{"formula": "Si", "sg": "Fd-3m", "case": "Sn on Si's site at the Frank partial of interstitial type, Burgers vector 1/3⟨111⟩, line along ⟨110⟩, fault plane (111), core structure: 5/7 ring, with every atom fourfold, one defect per 15.4 Å of line", "xc": "HSE06 on r²SCAN geometries", "remark": "the same calculation in r2SCAN missed its lab check", "binding energy to the dislocation (positive if they attract, charge 0) [eV]": 0.69}